First-principles data

The (20-21) surface of hcp Pd in P63/mmc was studied in r2SCAN, where its electron work function equals 5.07 eV. In the lab, Pd (Fm-3m) shows a work function of 5.22 eV (polycrystal, photoelectric effect).

Within r²SCAN+rVV10, a Pb2Pd3Sb(1 1 1) slab in Cmc2_1, no. 36 is found to have a surface energy σ of 1.03 J m-2.

Cu3Se4Ti in P-43m, no. 215 was studied in r²SCAN with the coupling to phonons, where its linear specific heat coefficient at the r2SCAN level equals 35.96 mJ/(mol K²).

Within r2SCAN, CuSSb in Pnma, no. 62 is found to have a λ (r2SCAN, 0.1 holes/atom) of 0.23, a logarithmic average phonon frequency ω_log at 0.1 holes per atom in r2SCAN of 10.4 meV, a r2SCAN-based critical temperature for superconductivity in anisotropic theory under p-type doping of 0.1 holes per atom of 0.0 K and a r2SCAN superconducting transition temperature at a doping of 0.1 holes per atom of 0.0 K.

BaBiRh in Pnma, no. 62 was studied in r2SCAN, where its calculated density equals 9.18 g/cm^3, its energy above the lowest-energy combination of other phases equals 168 meV atom⁻¹, its cohesive energy per atom equals 3.81 eV atom⁻¹ and its density of states at the Fermi energy equals 0.65 per eV per atom.

Within r²SCAN+rVV10, an Al3Nd2Ru(10-10) slab in P6_3/mmc, no. 194 is found to have an electron work function of 2.98 eV.

Within HSE06, O12Pb4TiZr3 in Pm, no. 6 (remark: without LO-TO splitting) is found to have an ω_max(Γ) of 781 cm^-1.

Within strained cells' stresses (r²SCAN), Ag2MgGeS4 in Pc (temperature: 900, bands: hse06, carriers: electrons, doping: 19) is found to have an input longitudinal modulus for the AMSET calculation of 81 GPa.